{"compound": "Cu2CdIn2Se5", "space_group": "Cm", "method": "r2SCAN+rVV10", "elastic modulus c44 [GPa]": 27.0, "elastic modulus c55 [GPa]": 25.8, "elastic modulus c66 [GPa]": 13.1, "elastic modulus c15 [GPa]": -3.7, "elastic modulus c25 [GPa]": -4.4, "elastic modulus c35 [GPa]": 8.7}
{"compound": "Sc6Si2BiSe3", "space_group": "C2/m", "method": "r²SCAN", "elastic modulus c46 [GPa]": -8.8}
{"compound": "Bi2MnCrO6", "space_group": "P1", "method": "r2SCAN+U", "elastic modulus c45 [GPa]": -1.8, "elastic modulus c46 [GPa]": 3.3, "elastic modulus c56 [GPa]": 8.6}
{"compound": "C3H12Ga2N2Se7", "space_group": "P2_1", "method": "r2SCAN+rVV10", "elastic modulus c46 [GPa]": 1.4}
{"compound": "Sc4FeCu", "space_group": "P4/mmm", "method": "r²SCAN", "elastic modulus c11 [GPa]": 97.3, "elastic modulus c12 [GPa]": 66.3, "elastic modulus c13 [GPa]": 47.6, "elastic modulus c33 [GPa]": 100, "elastic modulus c44 [GPa]": 36.8, "elastic modulus c66 [GPa]": 35.6}
{"compound": "Ti6Ni5Ga", "space_group": "P-1", "method": "r²SCAN", "elastic modulus c11 [GPa]": 214, "elastic modulus c12 [GPa]": 130, "elastic modulus c13 [GPa]": 117, "elastic modulus c22 [GPa]": 213, "elastic modulus c23 [GPa]": 126, "elastic modulus c33 [GPa]": 229}
{"compound": "K3Ba2PaS6", "space_group": "C2/m", "method": "r2SCAN+rVV10", "elastic modulus c11 [GPa]": 71.3, "elastic modulus c12 [GPa]": 25.1, "elastic modulus c13 [GPa]": 19.7, "elastic modulus c22 [GPa]": 69.1, "elastic modulus c23 [GPa]": 17.5, "elastic modulus c33 [GPa]": 45.3}
{"compound": "CsDyS2", "space_group": "P6_3/mmc", "method": "r2SCAN+rVV10", "elastic modulus c11 [GPa]": 86.3, "elastic modulus c12 [GPa]": 29.1, "elastic modulus c13 [GPa]": 27.1, "elastic modulus c33 [GPa]": 95.2, "elastic modulus c44 [GPa]": 27.1}